{"compound": "bare a-InGaZnO4", "system": "In atom (bonded to O of the surface) of adsorbed InCp (with a ligand detached from its metal), coverage 0.86 per nm²", "method": "r2SCAN+rVV10", "remark": "one small patch, and a learned potential made the glass; partly dissociated, with a bond stretched by over 18%", "In–O bond length to the surface [Å]": 2.21, "perpendicular height above the outermost heavy atom of the adsorbate-free substrate [Å]": 0.5}